* MgZn₃ [P6₃/mmc]: r2SCAN energy of formation -0.06 eV/atom
* CaTbTl₂ [P4/mmm]: r2SCAN energy of formation -0.50 eV/atom
* MgNiO₃ [R3̄]: r2SCAN energy of formation -1.74 eV/atom
* barium cyanamide [R3̄m]: r²SCAN+rVV10 energy of formation -0.95 eV/atom; vs experiment: BaCN2 (phase not stated): formation enthalpy = -63.8 kcal/mol (298 K)
* CaPt12Zn3 [Im-3m]: r2SCAN energy of formation -0.43 eV/atom
* BaZn₇Sc₁₆O₃₂ [P4̄3m]: r²SCANh energy of formation -3.26 eV/atom
* Sr₇HgTa₃₂O₈₈ [C2]: r2SCAN energy of formation -3.16 eV/atom
* Li₃SbTe₃ [Pna2₁]: r²SCAN+D4 energy of formation -0.76 eV/atom
* Cs2Mg25H52 [I-42m]: r²SCAN+rVV10 energy of formation -0.27 eV/atom
* Cr2W2O9 [R-3c]: r²SCAN+U energy of formation -2.24 eV/atom
* KSr4GdYAl(BO3)6 [P1]: r2SCAN energy of formation -3.09 eV/atom
* Pt₁₁Te₁₃ [P3m1]: r²SCAN+rVV10 energy of formation -0.36 eV/atom